Simulation summary

An O atom (neighbours In at 2.16 Å (which has 6 O), In at 2.18 Å (6 O), In at 2.19 Å (6 O); 3.76 Å from the defect) at an O vacancy (charge 0; the missing O was bonded to 2 Ga and 1 Zn; nearest metals Zn at 1.4 Å, Ga at 1.6 Å, Ga at 2.6 Å, Ga at 3.2 Å and Zn at 3.5 Å) in a-InGaZnO₄ cooled at a rate of 3 × 10¹² K/s (broadened by 1 eV, energy scale aligned to the experimental peak of ZnO) was studied in LAK with a full core hole on r²SCAN geometries (remark: not checked against measurements; a learned potential made the glass), where its X-ray absorption cross-section σ at O K-edge peak 1 of 2 equals 1.08 Mb and its σ_peak (O K-edge, 2nd of 2 peaks) equals 0.76 Mb.